1. ordered In0.5Al0.5N (Pna2_1), free holes: HSE06 with spin–orbit coupling peak τ-scaled power factor σS²/τ at 300 K 17 ×10¹⁰ W/(m K² s), peak τ-scaled power factor σS²/τ at 600 K 40 ×10¹⁰ W/(m K² s), peak τ-scaled power factor σS²/τ at 900 K 54 ×10¹⁰ W/(m K² s)
2. Cu2CdGeSeS3 (Cm): HSE06 with spin–orbit coupling ratio of electrical conductivity to relaxation time at 900 K without doping 0.0011 ×10¹⁸ per Ω m s
3. trirutile magnesium tantalate: r2SCAN meta-GGA rms vibrational amplitude of magnesium along a single axis at T = 0 K 0.050 angstrom, rms vibrational amplitude of tantalum along a single axis at T = 0 K 0.030 angstrom, rms vibrational amplitude of oxygen along a single axis at T = 0 K 0.053 angstrom
4. MnSc2Se4 (C2/m), calculated at 600 K: r2SCAN meta-GGA lattice thermal conductivity along the a axis 1.1 W m-1 K-1, phonon thermal conductivity along b 1.9 W m-1 K-1, κph ∥ c 1.4 W m-1 K-1
5. Rb2PtTe2 (Immm), conduction electrons: HSE06 with spin–orbit coupling Seebeck coefficient (1e+18 cm⁻³ doping, 600 K) -649 μV K⁻¹, Seebeck coefficient (1e+19 cm⁻³ doping, 600 K) -450 μV K⁻¹, Seebeck coefficient (1e+20 cm⁻³ doping, 600 K) -254 μV K⁻¹, Seebeck coefficient (1e+21 cm⁻³ doping, 600 K) -74 μV K⁻¹
6. Ba3Bi2Te2S4 (R-3m): r2SCAN+rVV10 and r2SCAN main Raman peak position 104 1/cm, integrated intensity of the strongest Raman line as a percentage of the total 70, differential Raman cross section per unit volume of the strongest line 19000 ×10⁻⁹ per cm per sr, Raman efficiency summed over all modes 28000 ×10⁻⁹ per cm per sr, mean ε∞ 8.63
7. Hg2CdO2(SO4) (P-1), electrons: HSE06 with spin–orbit coupling peak τ-scaled power factor σS²/τ at 300 K 3.1 ×10¹⁰ W/(m K² s), peak τ-scaled power factor σS²/τ at 600 K 8.5 ×10¹⁰ W/(m K² s), peak τ-scaled power factor σS²/τ at 900 K 15 ×10¹⁰ W/(m K² s)
8. IrAsS4 (C2/m), conduction electrons: r2SCAN with spin–orbit coupling (remark: The undoped crystal's own electrons and holes change the coefficient by 10 μV/K or more up to 10¹⁹ per cm³ at 600 K and up to 10¹⁹ at 900 K, and the second set's often at heavier doping and lower temperature too. Those values hang on the gap, and on giving electrons and holes the same relaxation time. r2SCAN usually makes a gap too narrow. HSE06 gives these bands a gap of 0.91 eV) Seebeck coefficient (1e+18 cm⁻³ doping, 600 K) -201 μV K⁻¹, Seebeck coefficient (1e+19 cm⁻³ doping, 600 K) -234 μV K⁻¹, Seebeck coefficient (1e+20 cm⁻³ doping, 600 K) -104 μV K⁻¹, Seebeck coefficient (1e+21 cm⁻³ doping, 600 K) -62 μV K⁻¹
9. Ag2SiSe3 (P21/c), electrons: HSE06 with spin–orbit coupling Seebeck coefficient (1e+18 cm⁻³ doping, 300 K) -275 μV K⁻¹, Seebeck coefficient (1e+19 cm⁻³ doping, 300 K) -107 μV K⁻¹, Seebeck coefficient (1e+20 cm⁻³ doping, 300 K) -30 μV K⁻¹
10. potassium hexafluoroosmate(V) (R-3): r2SCAN meta-GGA phonon contribution to the Helmholtz free energy (T = 50 K) 51 meV per atom, phonon contribution to the Helmholtz free energy (T = 100 K) 47 meV per atom, phonon contribution to the Helmholtz free energy (T = 200 K) 30 meV per atom, phonon contribution to the Helmholtz free energy (T = 298 K) 4 meV per atom, phonon contribution to the Helmholtz free energy (T = 600 K) -114 meV per atom, phonon contribution to the Helmholtz free energy (T = 1000 K) -327 meV per atom
11. orthorhombic Bi2Se3 (Pnma), at 300 K: r2SCAN+rVV10 third- to second-order force ratio F3/F2 in percent at classical thermal displacements 20, percentage contribution of four-phonon processes to the scattering of heat-carrying phonons 8, tunnelling contribution as a percentage of thermal conductivity 18
12. ZnSnWO6 (P-31c): HSE06 hybrid DFT high-frequency dielectric constant ε∞ 4.79, index of refraction 2.19, birefringence Δn 0.082, below-bandgap Fresnel reflectance 0.139, electronic polarizability αe 13.4 Å³ per formula unit